Calculated properties

Q: What does r2SCAN give for Ag1 F4 Li1 [Pbcm]?
A: The energy to give off F2 is 2.03 eV per molecule and the mass that the first step gives off as F2 is 10 %.